{"compound": "Ta2Ru3Rh3", "space_group": "Pm", "method": "MACE-MPA-0 (machine-learned potential)", "volume per atom [Å^3/atom]": 14.8}